{"compound": "amorphous Ga2O3", "system": "Ga atom (neighbours O at 1.89, 1.90 and 1.93 Å; nearest metal Ga at 2.99 Å; 2.29 Å from the defect) with the most spin in its sphere at an O vacancy holding one H (charge 0; as H on metal; the missing O was bonded to 4 Ga; nearest metals Ga at 1.7 Å, Ga at 2.2 Å, Ga at 2.2 Å, Ga at 2.3 Å and Ga at 3.4 Å)", "method": "HSE06 on r2SCAN geometries", "remark": "not checked against measurements; a learned potential made the glass; this method's Ga and In couplings were 30 to 70% too small in two measured radicals; the isotropic part lacks core polarization; this form is never the stable one in HSE06", "isotropic hyperfine parameter for ⁶⁹Ga [MHz]": 5016, "⁶⁹Ga principal hyperfine coupling (smallest in magnitude) [MHz]": 4944, "intermediate-magnitude ⁶⁹Ga A-tensor principal component [MHz]": 4947, "largest-magnitude principal component of the gallium-69 hyperfine interaction [MHz]": 5159}